r2SCAN+rVV10 run on α-cristobalite SiO2(101) with 4.9 single silanols per nm², N atom (in C16H36MgN4; bonded to H and 2 C; donating an H bond to O; one of 2 alike) of reacted bis(N,N'-diisopropylacetamidinato)magnesium (turned into C16H36MgN4 (with H2 from the slab, on O)), coverage 0.61 per nm² (remark: other products may be lower) finished: internuclear distance of the nitrogen-hydrogen bond = 1.04 Å, shortest N–C bond length = 1.34 Å, longest N-C bond distance = 1.46 Å, H···acceptor distance of the hydrogen bond donated to O = 1.63 Å, vertical distance above the highest heavy atom of the adsorbate-free surface = 2.1 Å
RPBE run on L12 TaIr3 in Pm-3m (remark: not checked against measurements) finished: ρ₀λ product (constant mean free path approximation) = 13.6 ×10⁻¹⁶ Ω m²
scalar-relativistic CCSD(T) run on neutral C atom interacting with a neutral Ge atom in vacuum, state: lowest found, energy reference: free atoms (remark: not checked against measurements) finished: interaction energy at a separation of 1.5 Å = -1.929 eV
HSE06 hybrid DFT run on interstitial H near the interface of orthorhombic Hf0.5Zr0.5O2(100) on amorphous SiO2, 4.0 Å into the orthorhombic Hf0.5Zr0.5O2 from interface 2, bonded to 1 O at charge +1, bonded to 2 Hf + 1 Zr at charge -1 (remark: one site in one model; this method missed its lab check) finished: CTL (+1/-1) relative to the o-Hf0.5Zr0.5O2 VBM = 3.95 eV, transition level below conduction band of orthorhombic Hf0.5Zr0.5O2 (+1/-1) = 1.61 eV, Fermi level above the amorphous SiO2 VBM at which charge states +1 and -1 have equal formation energy = 4.35 eV, E_C − E_t (+1/-1, a-SiO2) = 3.12 eV